Within HSE06 hybrid DFT, La3SbN2 [Pmmn, No. 59] is found to have a calculated band gap of 0.2 eV.
Within r2SCAN+rVV10, the (210) surface of Tb2MgNi2 [P4/mbm] (no spin) is found to have a γ_surf of 1.4 J/m².
Within r2SCAN meta-GGA, chalcopyrite MgSnAs2 [I-42d] is found to have a V/N of 28 A^3/atom.
Within r2SCAN meta-GGA, the (001) surface of Pb2OSe [P4/nmm] is found to have a γ_surf of 0.1 J/m².
Within r2SCAN meta-GGA, the (121) surface of Pb3GeO8 [Immm] is found to have a γ_surf of 0.8 J/m².
CaHfN2 [R-3m, No. 166] was studied in strained cells' stresses (r2SCAN), where its longitudinal elastic constant supplied to AMSET equals 370 GPa.
SrCaW2O8 [I-4] was studied in r2SCAN meta-GGA, where its bulk modulus K equals 78 GPa.
Within r2SCAN meta-GGA, a (111) slab of Sr2CuSi3 [Fmmm, No. 69] is found to have a vacuum work function of 3.0 eV.
Within DD-RSH-CAM with spin-orbit coupling, Na3MoN3 [Cc, No. 9] is found to have a calculated band gap of 3.4 eV.
Within r2SCAN meta-GGA, PrAlGeH [P4/nmm, No. 129] is found to have a bulk modulus K of 77 GPa.
Within r2SCAN meta-GGA, Ag3Au4 [Immm, No. 71] is found to have a shear modulus of elasticity of 29 GPa and a Young's modulus of 80 GPa.
Within optB86b-vdW, AlSiCN [P3m1, No. 156] is found to have a V/N of 11 A^3/atom.